Relaxed structures from a DFT study of Zn(C2H5)2 adsorbed on Ru(0001) precovered with 1.3 hfac per nm²

They can include metastable forms and reference structures, such as a clean host or a free molecule. Learned potentials proposed many of the starting structures, and made any amorphous part.

A slab (C14F12H12O4Ru100Zn), relaxed in rev-vdW-DF2 with the first 50 atoms held:
143
Lattice="13.5531 0 0 -6.7765 11.7373 0 0 0 30" pbc="T T F"
Ru 0 1.565 6
Ru 2.711 1.565 6
Ru 5.421 1.565 6
Ru 8.132 1.565 6
Ru 10.842 1.565 6
Ru -1.355 3.912 6
Ru 1.355 3.912 6
Ru 4.066 3.912 6
Ru 6.777 3.912 6
Ru 9.487 3.912 6
Ru -2.711 6.26 6
Ru 0 6.26 6
Ru 2.711 6.26 6
Ru 5.421 6.26 6
Ru 8.132 6.26 6
Ru -4.066 8.607 6
Ru -1.355 8.607 6
Ru 1.355 8.607 6
Ru 4.066 8.607 6
Ru 6.776 8.607 6
Ru -5.421 10.955 6
Ru -2.711 10.955 6
Ru 0 10.955 6
Ru 2.711 10.955 6
Ru 5.421 10.955 6
Ru 1.355 0.782 8.138
Ru 4.066 0.782 8.138
Ru 6.777 0.782 8.138
Ru 9.487 0.782 8.138
Ru 12.198 0.782 8.138
Ru 0 3.13 8.138
Ru 2.711 3.13 8.138
Ru 5.421 3.13 8.138
Ru 8.132 3.13 8.138
Ru 10.843 3.13 8.138
Ru -1.355 5.477 8.138
Ru 1.355 5.477 8.138
Ru 4.066 5.477 8.138
Ru 6.777 5.477 8.138
Ru 9.487 5.477 8.138
Ru -2.711 7.825 8.138
Ru 0 7.825 8.138
Ru 2.711 7.825 8.138
Ru 5.421 7.825 8.138
Ru 8.132 7.825 8.138
Ru -4.066 10.172 8.138
Ru -1.355 10.172 8.138
Ru 1.355 10.172 8.138
Ru 4.066 10.172 8.138
Ru 6.777 10.172 8.138
Ru 5.414 1.562 10.246
Ru 10.84 1.545 10.285
Ru 0.001 1.557 10.275
Ru 2.705 1.567 10.266
Ru 8.133 1.572 10.27
Ru -1.345 3.913 10.28
Ru 1.367 3.915 10.282
Ru 4.066 3.917 10.271
Ru 6.774 3.909 10.266
Ru 9.478 3.919 10.283
Ru -2.697 6.266 10.265
Ru 0.002 6.259 10.274
Ru 2.707 6.258 10.29
Ru 5.424 6.262 10.279
Ru 8.124 6.258 10.282
Ru -4.071 8.605 10.273
Ru -1.349 8.619 10.258
Ru 1.361 8.599 10.285
Ru 4.075 8.611 10.285
Ru 6.769 8.611 10.282
Ru -5.423 10.95 10.274
Ru 5.427 10.948 10.271
Ru -2.716 10.952 10.263
Ru 0.013 10.956 10.266
Ru 2.718 10.959 10.285
Ru 1.357 0.774 12.333
Ru 4.032 0.765 12.317
Ru 12.213 0.768 12.34
Ru 0.014 3.062 12.325
Ru 2.713 3.111 12.334
Ru 10.897 3.087 12.307
Ru 4.037 5.489 12.335
Ru 9.568 5.508 12.335
Ru 2.755 7.848 12.339
Ru 5.43 7.815 12.337
Ru 8.107 7.844 12.334
Ru 1.364 10.146 12.334
Ru -4.062 10.177 12.334
Ru -1.362 10.213 12.321
Ru 4.069 10.176 12.339
Ru 6.783 10.169 12.341
Ru 6.744 0.746 12.386
Ru 9.489 0.805 12.371
Ru 5.362 3.116 12.394
Ru 8.195 3.165 12.441
Ru -1.352 5.399 12.445
Ru 1.352 5.442 12.369
Ru 6.816 5.46 12.354
Ru -2.719 7.889 12.381
Ru 0.024 7.888 12.42
O 8.67 1.857 14.077
O 7.27 4.285 14.081
O 0.05 5.612 14.06
O -2.76 5.667 14.088
C 7.438 1.262 14.338
C 6.133 3.528 14.338
C -2.64 7.033 14.337
C 6.234 2.08 14.437
C -0.024 6.969 14.358
C -1.314 7.632 14.46
H 5.411 1.6 14.971
F 4.83 5.433 15.023
H -1.294 8.581 15.002
F 2.257 7.012 15.124
F 8.631 7.178 15.074
F 1.805 11.088 15.198
C 7.566 0.214 15.438
C 5.238 4.181 15.39
C -3.637 7.493 15.398
C 0.973 7.322 15.459
F 4.122 3.453 15.629
F -3.585 8.83 15.602
F -0.352 11.23 15.589
F 0.942 8.632 15.773
F 7.826 0.803 16.632
F 5.896 4.321 16.561
F 0.69 6.624 16.588
F -3.383 6.892 16.59
H -0.858 8.884 17.844
H -2.34 9.829 18.008
C -1.521 9.365 18.584
H -0.325 11.2 18.719
C -0.751 10.426 19.378
Zn -2.31 7.926 19.646
H 0.087 9.99 19.942
H 9.718 5.978 19.975
H -1.395 10.943 20.105
H -1.505 4.968 20.317
C -3.096 6.448 20.646
C -2.085 5.407 21.142
H -3.668 6.867 21.49
H -2.584 4.572 21.662
H -1.363 5.839 21.851
